Calculated properties

We ran revPBE on ordered SnSi1.5Ge0.5C2(11-20) in #156 (5.2 Å film) and found that its density of states within about 0.2 eV of the Fermi level is 0.267 states/eV per atom.
When N1 Ti1(110) (17.8 Å film) is calculated with r2SCAN meta-GGA, the density of states within about 0.2 eV of the Fermi level is 0.414 states/eV per atom.
We ran DFT (PBE) on Mo1 P1(11-20) in #187 (6.4 Å film) and found that its density of states within about 0.2 eV of the Fermi level is 0.757 states/eV per atom.
When rutile VO2(001) in #136 (4.1 Å film) is calculated with DFT (PBEsol), the density of states within about 0.2 eV of the Fermi level is 0.611 states/eV per atom.
We ran DFT (PBEsol) on C5 Nb1 Ta2 V2(001) in #71 (15.3 Å film) and found that its density of states within about 0.2 eV of the Fermi level is 0.537 states/eV per atom.
When W in Im-3m is calculated with rev-vdW-DF2, the density of states within about 0.2 eV of the Fermi level is 0.447 states/eV per atom and the mean Fermi velocity is 8.035 10⁵ m/s.
When a freestanding sheet of Br1 O1 Ti1 in #59 (2 layers) is calculated with vdW-DF-cx, the density of states within about 0.2 eV of the Fermi level is 0.508 states/eV per atom.
We ran DFT (PBEsol) on the (110) surface of Hf4ZrC5 in C2/m (6.2 Å film) and found that its density of states within about 0.2 eV of the Fermi level is 0.264 states/eV per atom.